First-principles data

Calculations on Fe2Rh4GaAl (space group P4/mmm) with r²SCAN yield a mean Bader charge (Fe) of 0.74 e, a mean Bader charge (Rh) of -1.00 e, a mean Bader charge (Ga) of 0.55 e and a mean Bader charge (Al) of 1.98 e.
With r2SCAN+rVV10, we obtain for PbAuF5 (space group C2/c) a mean Bader charge (Pb) of 1.65 e, a mean Bader charge (Au) of 1.50 e and a mean Bader charge (F) of -0.63 e.
With r²SCAN, we obtain for NiPdTe3 (space group Cmc2_1) a mean Bader charge (Ni) of 0.12 e, a mean Bader charge (Pd) of -0.15 e and a mean Bader charge (Te) of 0.01 e.
With r²SCAN, we obtain for Ca3Pd2Ag (space group P4/mmm) a mean Bader charge (Ca) of 1.33 e, a mean Bader charge (Pd) of -1.44 e and a mean Bader charge (Ag) of -1.13 e.
With r²SCAN, we obtain for Li5NbO5 (space group C2/c) a mean Bader charge (Li) of 0.89 e, a mean Bader charge (Nb) of 2.72 e and a mean Bader charge (O) of -1.44 e.
With r²SCAN, we obtain for Sc4Pt2AuZn (space group R-3m) a mean Bader charge (Sc) of 1.63 e, a mean Bader charge (Pt) of -2.11 e, a mean Bader charge (Au) of -1.60 e and a mean Bader charge (Zn) of -0.70 e.
Calculations on In4P6N12S (space group Cm) with r²SCAN yield a mean Bader charge (In) of 1.19 e, a mean Bader charge (P) of 3.64 e, a mean Bader charge (N) of -2.14 e and a mean Bader charge (S) of -0.89 e.
With r2SCAN+rVV10, we obtain for Rb12NpO7 (space group R-3) a mean Bader charge (Rb) of 0.57 e, a mean Bader charge (Np) of 2.71 e and a mean Bader charge (O) of -1.30 e.
With r²SCAN, we obtain for HfTaN (space group C2/m) a mean Bader charge (Hf) of 1.47 e, a mean Bader charge (Ta) of 0.41 e and a mean Bader charge (N) of -1.88 e.
Calculations on HfVAl6 (space group P4/mmm) with r²SCAN yield a mean Bader charge (Hf) of 0.66 e, a mean Bader charge (V) of 0.06 e and a mean Bader charge (Al) of -0.12 e.
With r2SCAN+rVV10, we obtain for Rb2AcSbTe4 (space group P2/m) a mean Bader charge (Rb) of 0.78 e, a mean Bader charge (Ac) of 1.90 e, a mean Bader charge (Sb) of 0.75 e and a mean Bader charge (Te) of -1.05 e.
Calculations on Ta4MnSi (space group P4/mcc) with r²SCAN yield a mean Bader charge (Ta) of 0.60 e, a mean Bader charge (Mn) of -1.05 e and a mean Bader charge (Si) of -1.36 e.
Calculations on Ba6Te5S (space group C2/m) with r2SCAN+rVV10 yield a mean Bader charge (Ba) of 1.42 e, a mean Bader charge (Te) of -1.41 e and a mean Bader charge (S) of -1.49 e.
Calculations on Ag2In2GeS6 (space group Cc) with r²SCAN yield a mean Bader charge (Ag) of 0.47 e, a mean Bader charge (In) of 1.35 e, a mean Bader charge (Ge) of 1.45 e and a mean Bader charge (S) of -0.85 e.
Calculations on Na4SrSi3O9 (space group R32) with r²SCAN yield a mean Bader charge (Na) of 0.89 e, a mean Bader charge (Sr) of 1.64 e, a mean Bader charge (Si) of 3.31 e and a mean Bader charge (O) of -1.68 e.
With r2SCAN+rVV10, we obtain for In3GaBr6 (space group Cmc2_1) a mean Bader charge (In) of 0.73 e, a mean Bader charge (Ga) of 1.39 e and a mean Bader charge (Br) of -0.60 e.
Calculations on CaRhAl4Si2 (space group P4/mmm) with r²SCAN yield a mean Bader charge (Ca) of 1.39 e, a mean Bader charge (Rh) of -4.35 e, a mean Bader charge (Al) of 1.77 e and a mean Bader charge (Si) of -2.05 e.
With r²SCAN, we obtain for LiCaHg (space group Cmcm) a mean Bader charge (Li) of 0.85 e, a mean Bader charge (Ca) of 1.33 e and a mean Bader charge (Hg) of -2.18 e.
Calculations on Tl4Bi3SbSe8 (space group R-3m) with r2SCAN+rVV10 yield a mean Bader charge (Tl) of 0.55 e, a mean Bader charge (Bi) of 1.14 e, a mean Bader charge (Sb) of 1.02 e and a mean Bader charge (Se) of -0.83 e.
Calculations on Ba8BiP4 (space group C2/m) with r2SCAN+rVV10 yield a mean Bader charge (Ba) of 1.21 e, a mean Bader charge (Bi) of -2.04 e and a mean Bader charge (P) of -1.92 e.
Calculations on Li2Bi(CO3)(PO4) (space group P2_1) with r²SCAN yield a mean Bader charge (Li) of 0.91 e, a mean Bader charge (Bi) of 2.12 e, a mean Bader charge (C) of 2.35 e, a mean Bader charge (P) of 3.87 e and a mean Bader charge (O) of -1.45 e.
Calculations on Sc3Ni7B2 (space group P63/mmc) with r²SCAN yield a mean Bader charge (Sc) of 1.55 e, a mean Bader charge (Ni) of -0.57 e and a mean Bader charge (B) of -0.31 e.
Calculations on RbCoRhCl6 (space group C2) with r2SCAN+U+rVV10 yield a mean Bader charge (Rb) of 0.89 e, a mean Bader charge (Co) of 1.27 e, a mean Bader charge (Rh) of 1.04 e and a mean Bader charge (Cl) of -0.53 e.
Calculations on TeBrO3F5 (space group P2_1/c) with r2SCAN+rVV10 yield a mean Bader charge (Te) of 3.78 e, a mean Bader charge (Br) of 2.11 e, a mean Bader charge (O) of -0.87 e and a mean Bader charge (F) of -0.65 e.